Computed values

1. Sc2TiSnN [P4/mmm], O substituting for N, 1 in 6: r2SCAN+D3(BJ) density of states within about 0.4 eV of the Fermi level 0.791 states/eV per atom
2. Sc2RuSn, film, in (110) orientation,, about 9 Å thick (on the ordered crystal's own axes), with Ni for the outermost Ru: DFT (PBEsol) density of states within about 0.2 eV of the Fermi level 0.727 states/eV per atom
3. Pb2CdSnTe4 [P4mm], neutral cadmium monovacancy (V_Cd), 32-atom cell: r2SCAN meta-GGA density of states within about 0.4 eV of the Fermi level 0.385 states/eV per atom
4. La3ZnIn2 [P-3m1], (10-10) surface, 4.7 Å film: r2SCAN+D3(BJ)+SOC (remark: doubtful: it includes the strain energy of another functional's geometry) surface energy 1.00 J/m²
5. BaTeSe2 [C2/c]: PET-OMat-S (machine-learned potential) (remark: without LO-TO splitting) highest zone-center phonon 210 cm⁻¹
6. Sr2CaAl9 [R-3m], neutral aluminum monovacancy (V_Al) (site 1 of 3), 48-atom cell: r2SCAN meta-GGA mean outward shift of the defect site's first shell of neighbours 0.050 Å, largest shift of a host atom 0.085 Å
7. Pt10CdSbSi2 [I4/mmm]: DFT (PBEsol) longitudinal speed of sound in a polycrystal 4.393 km/s, transverse speed of sound in a polycrystal 2.113 km/s, elastic Debye temperature 282.5 K
8. C15 PuIr2, neutral iridium antisite on the plutonium site (Ir_Pu), 24-atom cell, Pu-rich: DFT-LDA (remark: doubtful: it includes the strain energy of another functional's geometry) formation energy 4.02 eV
9. TiNbAlN [P-6m2]: HSE06 hybrid DFT density of states within about 0.4 eV of the Fermi level 0.352 states/eV per atom
10. Tl2PdBr4 [P4/mmm], neutral thallium antisite on the palladium site (Tl_Pd), 28-atom cell, from the pure elements: HSE06 hybrid DFT formation energy 0.54 eV
11. Ta5Nb2, film, in (101) orientation,, about 10 Å thick ({710} on the underlying cubic axes), with Ti for the outermost Ta: HSE06 hybrid DFT work function 3.46 eV
12. Cd3Hg2STe4 [P1], indium-for-cadmium substitution (In_Cd) (next to 4 Te), 1 in 9: r2SCAN meta-GGA lattice constant a 4.544 Å, lattice constant b 6.435 Å, lattice constant c 12.13 Å, mean distance from the doped site to its 4 nearest neighbours 2.841 Å, change in volume per atom 1.248 %
13. NaBa3Ta2O9 [P-3m1]: SCAN density of states within about 0.4 eV of the Fermi level 0.645 states/eV per atom
14. Hf4TeS3H4Br4 [R3m]: PET-OMat-S+D3(BJ) (machine-learned potential) formation energy -1.30 eV per atom
15. Sr2FeTaO6 (010) [P21/c], 5.6 Å film: r2SCAN meta-GGA (remark: not the ground state) electron affinity 2.53 eV
16. Ba2BiAs5 [Cm]: MACE-MPA-0 (machine-learned potential) bulk modulus 32 GPa
17. RbKNaSb [F-43m]: DFT (PBEsol) calculated widest gap near the Fermi level 0.761 eV, calculated gap between filled and empty levels 0.761 eV
18. Ni8CuSn2Sb [Cm]: HSE06 hybrid DFT density of states within about 0.4 eV of the Fermi level 0.421 states/eV per atom
19. MnNi2, (001) film, about 11 Å thick ({100} on the underlying cubic axes), with Fe for the outermost Mn: DFT (PBEsol) work function 4.87 eV
20. Ca2CdAs2 (110) [Cmc21], 12.4 Å film: GAM ionization energy 3.25 eV
21. Tl2HSBr [P21/m]: DFT (PBEsol) lowest optical phonon at the zone centre (negative if imaginary) 25.47 cm⁻¹
22. Pd5ZnBi [P4/mmm], phosphorus-for-bismuth substitution (P_Bi), 1 in 4: r2SCAN+SOC density of states within about 0.4 eV of the Fermi level 0.486 states/eV per atom
23. GaAl3As2Sb2 (11-20) [P3m1], 6.3 Å film: r2SCAN meta-GGA calculated band gap 0.87 eV
24. NbMo3Se4Te4 [P3m1], vanadium-for-molybdenum substitution (next to 6 Se), 1 in 9: HSE06 hybrid DFT density of states within about 0.4 eV of the Fermi level 0.344 states/eV per atom